| Compound | System | Functional | Remark | Minimum principal value of the onsite force-constant tensor Φ<sub>ii</sub> of the calcium atom [eV/Å²] | on-site IFC of Ca (intermediate axis) [eV/Å²] | on-site IFC of Ca (stiffest axis) [eV/Å²] |
|---|---|---|---|---|---|---|
| 4H-silicon carbide | Ca on the C site, 4H polytype, hexagonal (h) C site, charge -1, 1 unpaired electron, Ca relaxed off the site | r2SCAN meta-GGA | rough, as an atom is too loosely held to be harmonic; its structure depends on the supercell's size | 4.9 | 17.6 | 19.9 |